First-principles data

Q: What does r²SCAN+rVV10 give for the (001) surface of chalcopyrite InAlAs2 (space group I-42d) (ending in half a plane of InAl over 2 As, from the bulk band edges)?
A: The valence band maximum below the vacuum level is 5.10 eV.

Q: What does HSE06 give for the (010) surface plane of La₅Mo₂O₁₂ (space group P1, no. 1) (terminated by 3 O (out of 4 O) over 2 La, from the bulk band edges)?
A: The valence band maximum below the vacuum level is 3.92 eV.

Task: estimate the HSE06 result for the (001) surface plane of Na₂PdF₄ (space group P2₁/c, no. 14) (terminated by F over Na, from the bulk band edges).
Answer: valence band maximum below the vacuum level 6.42 eV

Q: What does HSE06 give for the (100) surface plane of ordered Mg₀.₅Cd₀.₅Te (space group Pmc2₁, no. 26) (terminated by CdTe over MgTe, from the bulk band edges)?
A: The valence band maximum below the vacuum level is 6.09 eV.

Task: estimate the HSE06 result for the (10-10) surface plane of BiB₂O₄F (space group P3₂, no. 145) (terminated by F (out of BiF₂) over O and Bi, from the bulk band edges).
Answer: valence band maximum below the vacuum level 8.61 eV

Task: estimate the HSE06 result for the (001) surface plane of ordered Cd₀.₅Zn₀.₅Te (space group P-4m2, no. 115) (terminated by a half layer of Cd over Te, from the bulk band edges).
Answer: valence band maximum below the vacuum level 5.33 eV

Task: estimate the r2SCAN result for the (101) surface of SrRuO4 (space group I41/a) (ending in O over O, Ru and O, from the bulk band edges).
Answer: valence band maximum below the vacuum level 6.69 eV

Q: What does r2SCAN give for the (10-14) surface plane of RhBO₃ (space group R-3c, no. 167) (terminated by O over RhBO, from the bulk band edges)?
A: The valence band maximum below the vacuum level is 6.61 eV.